Simulation summary

With r2SCAN+rVV10, we obtain for Ba3In2P4 in Pnnm, No. 58 an effective mass of electrons along the crystallographic c axis of 0.18 m₀, a m_e* along a of 0.29 m₀ and an electron effective mass along b of 0.59 m₀.
Calculations on LiSrGdTe3 in Cmcm, No. 63 with r2SCAN+rVV10 yield a m_e* along a of 0.33 m₀, an electron effective mass along b of 0.61 m₀ and an effective mass of electrons along the crystallographic c axis of 0.92 m₀.
With r2SCAN+rVV10, we obtain for HgAl2Te3Se in P1 an electron effective mass along an axis tilted 5 degrees from [110] of 0.16 m₀, an electron effective mass along an axis tilted 17 degrees from [1−10] of 0.24 m₀ and an electron effective mass at 16° from the normal to the ab plane of 0.30 m₀.
With r2SCAN, we obtain for La2YCuS5 in Pnma, No. 62 an electron effective mass along b of 0.51 m₀, an effective mass of electrons along the crystallographic c axis of 0.74 m₀ and a m_e* along a of 1.2 m₀.
Calculations on CaZnH4 in Cmcm, No. 63 with r2SCAN yield an electron effective mass along b of 0.41 m₀, an effective mass of electrons along the crystallographic c axis of 0.62 m₀ and a m_e* along a of 0.90 m₀.
Calculations on VNICl3 in P-1, No. 2 with r2SCAN+U+rVV10 yield an electron effective mass along an axis tilted 13 degrees from [01−1] of 15 m₀ and an electron effective mass along an axis tilted 27 degrees from [10−1] of 32 m₀.
Calculations on RbBaPaO4 in I4mm with r2SCAN yield an in-plane (ab) electron effective mass of 28 m₀.
Calculations on alpha-HgI2 with r2SCAN+rVV10 yield an in-plane (ab) electron effective mass of 0.21 m₀ and an effective mass of electrons along the crystallographic c axis of 0.26 m₀. When HgI2 (phase not stated) is measured, the electron mass is 0.36 m_e (in the basal plane, polaron mass, at 5 K or lower, cyclotron resonance) and the electron mass is 0.39 m_e (along c, polaron mass, at 5 K or lower, cyclotron resonance).
Calculations on Ba3SrBiO6 in R-3, No. 148 with r2SCAN yield an in-plane (ab) electron effective mass of 1.3 m₀ and an effective mass of electrons along the crystallographic c axis of 1.1 m₀.
With r2SCAN, we obtain for KNaP3 in Fmmm, No. 69 an effective mass of electrons along the crystallographic c axis of 0.20 m₀, a m_e* along a of 0.33 m₀ and an electron effective mass along b of 2.5 m₀.
With r2SCAN+rVV10, we obtain for Ag2MnGeSe4 in Pmn21, No. 31 a m_e* along a of 0.18 m₀, an effective mass of electrons along the crystallographic c axis of 0.20 m₀ and an electron effective mass along b of 0.22 m₀.
Calculations on K4PaO5 in P-1, No. 2 with r2SCAN yield an electron effective mass at 19° from the normal to the ac plane of 12 m₀, an electron effective mass along an axis tilted 8 degrees from [101] of 20 m₀ and an electron effective mass along an axis tilted 17 degrees from [1−1−1] of 49 m₀.
With r2SCAN, we obtain for RaRuF6 in R-3m, No. 166 an in-plane (ab) electron effective mass of 26 m₀ and an effective mass of electrons along the crystallographic c axis of 17 m₀.
Calculations on LaOSe in I4/mmm, No. 139 with r2SCAN yield an in-plane (ab) electron effective mass of 0.90 m₀ and an effective mass of electrons along the crystallographic c axis of 0.41 m₀.
Calculations on BaSc2Te4 in Pnma with r2SCAN+rVV10 yield an electron effective mass along b of 0.28 m₀, an effective mass of electrons along the crystallographic c axis of 0.83 m₀ and a m_e* along a of 1.3 m₀.
Calculations on C4H4CuN4O6 in Pmna, No. 53 with r2SCAN+rVV10 yield an effective mass of electrons along the crystallographic c axis of 28 m₀.